Computed values

RbNaO (space group P4/nmm) / DFT (PBE) / heat of formation -0.91 eV/atom